Calculated properties

trigonal In₂GaP₃ [#156]
functional: r2SCAN
lowest optical phonon at the zone centre (negative if imaginary): 51.62 cm⁻¹
mean lattice thermal conductivity at 300 K: 36.59 W/(m K)
lattice thermal conductivity across the c axis at 300 K: 36.90 W/(m K)
lattice thermal conductivity along the c axis at 300 K: 35.97 W/(m K)
mean lattice thermal conductivity at 300 K with a single isotope of each element: 37.22 W/(m K)

monoclinic BaHBrCl [#6], (001) plane strained biaxially by +1%, remaining dimensions unchanged
functional: r2SCAN
lowest optical phonon at the zone centre (negative if imaginary): 44.70 cm⁻¹
mean electronic relative permittivity: 2.953
long-wavelength refractive index (mean over directions): 1.718

SrCu3O4 [Cmmm], -1% uniaxial strain along [010]
functional: PBEsol
remark: doubtful
lowest optical phonon at the zone centre (negative if imaginary): 123.7 cm⁻¹

hexagonal YSH [#194], biaxially strained by +2% in the (112̄0) plane
functional: PET-OMat-S (machine-learned potential)
lowest optical phonon at the zone centre (negative if imaginary): 109.3 cm⁻¹